First-principles data

Sr<sub>3</sub>Ga<sub>2</sub>P<sub>4</sub> (#15), point defect P<sub>i</sub> by r2SCAN with HSE06 band edges -> unpaired electrons (charge +1) 0.00, unpaired electrons (charge 0) 1, unpaired electrons (charge -1) 0.00
BiGeTe<sub>3</sub> (#162), excess electron self-trapped as a small polaron by r2SCAN+rVV10 (remark: no self-trapped carrier was found) -> trapping energy 0.00 eV
CaZrSi2O7 (C2), (001) surface, ending in half a plane of O over Si, from the bulk band edges by HSE06 -> ionization energy 11.33 eV
CaZnF4 (I41/a), (112) surface, ending in F over 2 F by r2SCAN -> surface energy 0.62 J/m2
BaYAgSe<sub>3</sub>(001) surface (#63), terminated by half a layer of BaAgSe, with Se beneath by r2SCAN+rVV10 -> surface energy 0.76 J/m2
Yb2(C2O4)(HPO3)2·4H2O (P-1), (01-1) surface, ending in H over OH, from the bulk band edges by HSE06 -> electron affinity 4.03 eV
La<sub>3</sub>Te<sub>4</sub>(100) surface (#220), terminated by half a layer of La, with 2 Te beneath by r2SCAN+rVV10 -> outer atoms move out from slab middle (La) -0.38 Å
Sr<sub>3</sub>(BO<sub>3</sub>)<sub>2</sub> (#167) by r2SCAN -> nearest neighbours (B–O) 1.39 Å, nearest neighbours (Sr–O) 2.50 Å
Cu<sub>2</sub>ZnGeTe<sub>3.917</sub>S<sub>0.083</sub> (#82), random substitutional alloy by HSE06 -> gaps to the conduction edge at other points (zone-boundary point k = (0, 0, 1)) 0.93 eV
Ba2RhN2 (I4/mmm), (001) surface, ending in BaN over Rh by r2SCAN -> tensile surface stress averaged over directions 1.9 N/m
Zn<sub>2</sub>AsPO<sub>7</sub>(010) surface (#8), Zn-terminated, with O beneath by r2SCAN -> tensile surface stress averaged over directions -2.7 N/m
BaNb<sub>2</sub>O<sub>3</sub>(PO<sub>4</sub>)<sub>2</sub>(0001) surface (#167), terminated by half a layer of Ba, with O beneath, from the bulk band edges by r2SCAN -> ionization energy 5.40 eV
4H-SiC, (H<sub>i</sub> + C<sub>i</sub>) complex by r2SCAN -> binding energy (positive if they attract) (C_i(0) + H_i(+1) → C_i–H_i(+1)) 2.51 eV, binding energy (positive if they attract) (C_i(+1) + H_i(-1) → C_i–H_i(0)) 3.08 eV, binding energy (positive if they attract) (C_i(0) + H_i(-1) → C_i–H_i(-1)) 1.93 eV
Sr<sub>2</sub>MnSi<sub>2</sub>O<sub>7</sub> melilite(110) surface, terminated by half a layer of Mn, with 2 O beneath, from the bulk band edges by r2SCAN+U -> electron affinity 1.28 eV
2H-MoSe<sub>2</sub>(0001) surface, Se-terminated, with Mo beneath, from the bulk band edges by r2SCAN+rVV10 -> electron affinity 4.15 eV
SrLa<sub>2</sub>RhO<sub>6</sub>(010) surface (#14), O-terminated, with O and LaO beneath by r2SCAN -> moment within spheres of topmost atoms (Rh) 0.51 μB